Computed values

With RPBE//r2SCAN+rVV10, we obtain for the reaction O-VO(OiPr)2* + H → O-VO(OiPr)(OCMe2)* + H2 (hydrogen abstraction by a radical; following O-H* + VO(OiPr)3 → O-VO(OiPr)2* + iPrOH; the grafted V is bonded to one O of the surface) on α-cristobalite SiO2(101) with 4.9 single silanols per nm² (1.63 nm² cell) (remark: not checked against measurements) an energy of adsorption before reaction, with negative values for bound states of 0.08 eV, an energy of reaction between isolated reactants and isolated products of -1.03 eV, a reaction energy for the lowest-energy site found, between separated reactants and separated products of -0.96 eV, an E_rxn with the gaseous product still adsorbed, relative to the separated reactants of -1.02 eV and a desorption energy of the volatile product of -0.01 eV.
With PBEsol ΔSCF on r2SCAN+rVV10 geometries, we obtain for a Cl atom (bonded to Si, and to Hf of the surface; Cl-Si 2.15 Å, Cl-surface Hf 2.83 Å) of intact adsorbed Si2Cl6 on bare monoclinic HfO2(-111) (coverage 0.76 per nm²) (remark: its lab check passed, but had no case like this; at best metastable, as a reacted form is lower) an EB(Cl 2p3/2) (adsorbate-free surface E_vac = 0, calibrated to one experimental line) of 205.04 eV.